{"formula": "PtCuSn2", "case": "(10-10) film, about 11 Å thick", "xc": "PBE", "work function [eV]": 4.33}
{"formula": "rhombohedral Sb2Se3", "sg": "R-3m", "case": "neutral Sb vacancy, 35-atom cell, Se-rich", "xc": "PBE+D3", "remark": "doubtful: it includes the strain energy of another functional's geometry", "E_f [eV]": 1.10}
{"formula": "Ga2ScAl3B2N8", "sg": "Cm, No. 8", "xc": "rev-vdW-DF2", "remark": "doubtful: it includes the strain energy of another functional's geometry", "excess enthalpy over a mechanical mixture of Aem2 GaAl2BN4 and Aem2 GaSc2BN4 [meV/atom]": 44.12}
{"formula": "NbMoPt4Si6", "sg": "Pm", "case": "Zn substituting for Pt (site 3 of 4), 1 in 8", "xc": "PBE", "remark": "doubtful: it includes the strain energy of another functional's geometry", "substitution energy [eV]": 1.51}
{"formula": "Rb2NiO2", "sg": "I4/mmm, No. 139", "xc": "SevenNet-0+D3(BJ) (machine-learned potential)", "arithmetic mean of the Voigt and Reuss shear moduli [GPa]": 11.31, "VRH-averaged elastic modulus E [GPa]": 29.56, "elastic stiffness coefficient c11 [GPa]": 36.81, "elastic stiffness coefficient c12 [GPa]": 14.23, "elastic stiffness coefficient c13 [GPa]": 17.14, "elastic stiffness coefficient c33 [GPa]": 68.38}
{"formula": "(0001)-oriented C40 NbSi2 surface", "sg": "P6222, No. 180", "case": "thickness t = 6.6 Å", "xc": "PET-OMAD-S (machine-learned potential)", "surface energy per unit area [J m-2]": 2.13}
{"formula": "Zr2CS MAX phase", "sg": "P63/mmc", "case": "Cl substituting for C, 1 in 8", "xc": "MACE-MPA-0 (machine-learned potential)", "substitution energy [eV]": 1.57}
{"formula": "(11-20)-oriented In2GaSb3 surface", "sg": "P3m1, No. 156", "case": "thickness t = 9.0 Å", "xc": "PBEsol", "average nearest-neighbor distance [Å]": 2.729, "vertical distance between the film's topmost and bottommost nuclei [Å]": 7.626, "smallest interatomic separation [Å]": 2.637}
{"formula": "(100)-oriented TaW surface", "sg": "Cmmm, No. 65", "case": "thickness t = 9.7 Å", "xc": "PBE", "work function [eV]": 4.00}
{"formula": "ScAl7N8", "sg": "Cm, No. 8", "case": "Hg substituting for Al (Hg_Al) (site 3 of 5), x_Hg = 7.14%", "xc": "PBEsol", "net spin magnetisation per cell [μ_B]": 1, "maximum local spin moment [μ_B]": 0.188}
{"formula": "(110)-oriented HfSnS4 surface", "sg": "Imma, No. 74", "case": "thickness t = 7.7 Å", "xc": "HSE06@PBE", "theoretical direct gap E_g,dir [eV]": 1.808}
{"formula": "In2GaAl3N6", "sg": "P3m1, No. 156", "case": "C substituting for N (C_N) (site 4 of 6), 1-in-18 replacement", "xc": "PBE", "net spin magnetisation per cell [μ_B]": 1, "maximum local spin moment [μ_B]": 0.340}
{"formula": "stishovite (SiO2)", "case": "(100) face, thickness t = 6.4 Å", "xc": "SevenNet-l3i5 (machine-learned potential)", "surface energy per unit area [J m-2]": 1.05, "experimental value": "SiO2 (phase not stated): mean surface energy 0.287 J/m²"}
{"formula": "HfNbN2", "sg": "P-6m2", "case": "(11-20) surface, 4.6 Å film", "xc": "PBE", "surface energy per unit area [J m-2]": 2.32}
{"formula": "(001)-oriented Ti2MoSi6 surface", "sg": "C222, No. 21", "case": "thickness t = 6.5 Å", "xc": "PBE", "surface energy per unit area [J m-2]": 1.93}
{"formula": "MoFeAl", "sg": "I4mm", "case": "(100) surface, 4.2 Å film", "xc": "EAM (force field)", "surface energy per unit area [J m-2]": 1.74}
{"formula": "GeSi2N4", "sg": "Pm, No. 6", "xc": "LDA", "remark": "doubtful: it includes the strain energy of another functional's geometry", "heat of formation [eV/atom]": -1.03}
{"formula": "Cr2FeRuN", "sg": "P4/mmm, No. 123", "xc": "PBE", "remark": "doubtful", "theoretical band gap [eV]": 0.00}
{"formula": "CdI2-type MgCl2", "case": "two-dimensional structure, 4L", "xc": "LDA", "CBM effective mass [mₑ]": 0.34}
{"formula": "(100)-oriented ZrTiO4 surface", "sg": "Pmma, No. 51", "case": "thickness t = 7.8 Å", "xc": "PBEsol", "electron affinity [eV]": 4.30}
{"formula": "GeSiCSn", "sg": "P3m1", "case": "(11-20) surface, 7.4 Å film", "xc": "PBEsol", "surface energy per unit area [J m-2]": 0.92}
{"formula": "InGaS2", "sg": "P63mc, No. 186", "case": "two-dimensional structure, 4L", "xc": "LDA", "remark": "doubtful", "ionisation energy [eV]": 6.50}
{"formula": "MnFe2Co", "sg": "P4mm", "case": "(110) surface, 7.9 Å film", "xc": "PBEsol", "work function [eV]": 4.92}
{"formula": "MoSSe", "sg": "Cm, No. 8", "case": "two-dimensional structure, 2L", "xc": "LDA", "remark": "doubtful", "ionisation energy [eV]": 5.04}